compound; space group; system; theory; remark; result
Al6 Co3 Pt1 Ru2; P4/mmm, tetragonal; -; BLYP; doubtful: it includes the strain energy of another functional's geometry; formation energy -0.66 eV/atom
Al4 Y1 Zr2; I4/mmm, tetragonal; -; SOGGA; -; formation energy -0.43 eV/atom
Np1 O5 Te1; -; nanosheet; DFT (r2SCAN); -; "mean in-plane Young's modulus of the sheet 61.98 N/m; largest spin moment on one atom 0.782 μB"
C14H4Br10; P-1; at 1 GPa; r2SCAN+D3(BJ); -; calculated band gap 2.63 eV